With rev-vdW-DF2, we obtain for Mo((CH3)3CN)Cl2 adsorbed on Mo(110) (remark: a bond is so stretched that an adsorbate may be little more than its pieces; some starts fell apart, so it may be short-lived) a minimum Mo-Mo bond length between adsorbate and surface of 2.36 Å, a minimum bond length from adsorbed-species nitrogen to surface molybdenum of 2.19 Å, a minimum bond length from adsorbed-species chlorine to surface molybdenum of 2.53 Å, an intra-adsorbate Mo–C bond length of 2.65 Å, a longest C-C bond length in the adsorbate of 1.54 Å and an intra-adsorbate Mo–N bond length of 2.09 Å.